At the r2SCAN level, Cu substitutional for Si at the C11b WSi₂ (211) twin boundary (on the most open Si site of the GB, 1 solute/0.85 nm²) (remark: not checked against measurements) shows a segregation energy from a substitutional site in bulk WSi2 (negative if bound) of -0.77 eV.